Calculated properties

Crystal, Symmetry, System, Theory, Remark, Result
In₂SbTi₅, I4/mmm, -, HSE06, -, "near-Fermi-level density of states (DOS, window half-width ≈ 0.2 eV) 0.574 states/eV per atom"
AgCu₆, Immm, "(100) surface plane, film 5.3 angstroms in thickness", HSE06, -, "near-Fermi-level density of states (DOS, window half-width ≈ 0.2 eV) 0.287 states/eV per atom"
HfN₃NbTi, P3m1, "(112̄0) surface plane, film 7.7 angstroms in thickness", PBEsol, -, "near-Fermi-level density of states (DOS, window half-width ≈ 0.2 eV) 0.501 states/eV per atom"
Ti3Te2, I4/mmm, "sheet, 2 layers", HSE06+D3(BJ), -, "near-Fermi-level density of states (DOS, window half-width ≈ 0.2 eV) 0.453 states/eV per atom"
CSi, Cm, -, WC, -, "near-Fermi-level density of states (DOS, window half-width ≈ 0.2 eV) 0.145 states/eV per atom"
Mo₃NbV, Cmcm, "(001) surface plane, film 4.4 angstroms in thickness", HSE06, -, "near-Fermi-level density of states (DOS, window half-width ≈ 0.2 eV) 0.699 states/eV per atom"
GeSeTe, C2/m, -, HSE06+D3(BJ), -, "near-Fermi-level density of states (DOS, window half-width ≈ 0.2 eV) 0.174 states/eV per atom"
MnPd₄, I4/m, "(110) surface plane, film 8.6 angstroms in thickness", PBEsol, not the ground state, "near-Fermi-level density of states (DOS, window half-width ≈ 0.2 eV) 1.286 states/eV per atom; spin polarization P close to the Fermi level 27.52 %; maximum spin magnetic moment on a single atom 3.967 μB"
W7Cr6, R-3m, "(10-11) surface, 8.2 Å film", HISS, -, "near-Fermi-level density of states (DOS, window half-width ≈ 0.2 eV) 0.520 states/eV per atom"
L12 Pd₃Y, Pm3̄m, "(111) surface plane, film 11.7 angstroms in thickness", MS1, -, "near-Fermi-level density of states (DOS, window half-width ≈ 0.2 eV) 0.618 states/eV per atom"
Au₂Bi₂InSb, R3m, "(112̄0) surface plane, film 9.4 angstroms in thickness", mBEEF, doubtful, "near-Fermi-level density of states (DOS, window half-width ≈ 0.2 eV) 0.473 states/eV per atom"
EuGe₃Pt, I4mm, -, r2SCAN, doubtful, "near-Fermi-level density of states (DOS, window half-width ≈ 0.2 eV) 0.522 states/eV per atom; spin polarization P close to the Fermi level 38.33 %"
Ag₄BaSb₂, P4₂/mnm, "(100) surface plane, film 8.5 angstroms in thickness", WC, -, "near-Fermi-level density of states (DOS, window half-width ≈ 0.2 eV) 0.253 states/eV per atom"
InTa₃, P4/mmm, "(110) surface plane, film 7.2 angstroms in thickness", r2SCAN, -, "near-Fermi-level density of states (DOS, window half-width ≈ 0.2 eV) 0.856 states/eV per atom"
AsBiHf₄P₂, P6̄m2, "(112̄0) surface plane, film 5.6 angstroms in thickness", r2SCAN, -, "near-Fermi-level density of states (DOS, window half-width ≈ 0.2 eV) 0.331 states/eV per atom"
Co₄MnNi₄, -, "(100) surface slab, thickness ≈ 11 Å, indices referred to the ordered cell, Pd substituted for the outermost Ni", vdW-DF2, -, "near-Fermi-level density of states (DOS, window half-width ≈ 0.2 eV) 1.275 states/eV per atom; spin polarization P close to the Fermi level -45.73 %; maximum spin magnetic moment on a single atom 3.231 μB"
Sc2IrO6, P42/mnm, "(001) surface, 14.0 Å film", HSE06, -, "near-Fermi-level density of states (DOS, window half-width ≈ 0.2 eV) 0.284 states/eV per atom"
AuBaGa₂Zn, I4̄m2, "(100) surface plane, film 9.2 angstroms in thickness", r2SCAN, -, "near-Fermi-level density of states (DOS, window half-width ≈ 0.2 eV) 0.538 states/eV per atom"
C₄MoNb₂Ti, I4̄m2, "(100) surface plane, film 6.6 angstroms in thickness", r2SCAN+D3(BJ)-ATM, -, "near-Fermi-level density of states (DOS, window half-width ≈ 0.2 eV) 0.493 states/eV per atom"
PdRh, P3m1, "(112̄0) surface plane, film 6.8 angstroms in thickness", r2SCAN+SOC, doubtful, "near-Fermi-level density of states (DOS, window half-width ≈ 0.2 eV) 1.685 states/eV per atom"
Au₂CoCuSn₄, P3m1, "(112̄0) surface plane, film 10.3 angstroms in thickness", PBEsol, -, "near-Fermi-level density of states (DOS, window half-width ≈ 0.2 eV) 0.619 states/eV per atom"
AuHf₄Ir, P4/mmm, "(110) surface plane, film 6.8 angstroms in thickness", HSE06, -, "near-Fermi-level density of states (DOS, window half-width ≈ 0.2 eV) 0.706 states/eV per atom"
HfTiGe, P-62m, "(10-10) surface, 18.2 Å film", r2SCAN+SOC, -, "near-Fermi-level density of states (DOS, window half-width ≈ 0.2 eV) 0.731 states/eV per atom"
Zr2AlN, R-3m, "(11-20) surface, 8.0 Å film", HSE06, -, "near-Fermi-level density of states (DOS, window half-width ≈ 0.2 eV) 0.429 states/eV per atom"